Simulation summary

## BaCoS2 (P-1, #2)
r2SCAN results
distance between the nearest cobalt and sulfur atoms: 2.28 angstrom
distance between the nearest barium and sulfur atoms: 3.12 angstrom